DFT results

harmonic transition-state theory on RPBE//rev-vdW-DF2 predicts that scission of surface-bound CNH into surface-bound NH and a carbon adatom on the Si termination of NbSi₂(101̄2) has a base-10 logarithm of the forward reaction rate constant in s⁻¹ at 200 °C of -0.3, a base-10 logarithm of the forward reaction rate constant in s⁻¹ at 300 °C of 2.1 and a base-10 logarithm of the forward reaction rate constant in s⁻¹ at 400 °C of 3.8. r2SCAN predicts that an oxygen divacancy (V_{O}–V_{O}) in tetragonal tin monoxide (charge +2, atom: O with 4 Sn at 2.15 to 2.43 Å, 2.4 Å from the defect) (remark: the vacancy's electrons may be shared out unevenly) has an O Bader charge q (ground state) of -1.31 e and a Δq_Bader(O) relative to the pristine bulk of 0.01 e.